Calculations on an O vacancy with added H and OH near the interface of SiO2 on Si0.75Ge0.25(001) strained to Si (0.3 Å into the Si0.75Ge0.25 from interface 1) with HISS (remark: one site in one model; a lower structure may be missing; not checked against measurements) yield a reaction energy for passivation exchanging atoms with gas-phase H<sub>2</sub> and O<sub>2</sub>, Fermi level at mid-gap of Si<sub>0.75</sub>Ge<sub>0.25</sub>, exothermic negative of -4.10 eV and a passivation reaction energy (negative if exothermic) from H2O (Fermi level at mid-gap of Si0.75Ge0.25) of -1.35 eV.